Calculated properties

Cs4ClBr3 (Pm-3m) (with the lattice vectors of Fr4ClBr3) was studied in DD-r²SCANH, where its calculated minimum vertical band gap equals 7.528 eV.
Within GW (G0W0@r²SCAN), Mg2Hg3Te5 (I-4m2) is found to have a calculated minimum vertical band gap of 1.134 eV.